monoclinic AlInSc4N6 in Cm, no. 8
functional: PET-OMAD-S (machine-learned potential)
volume: 10.9 Å³/atom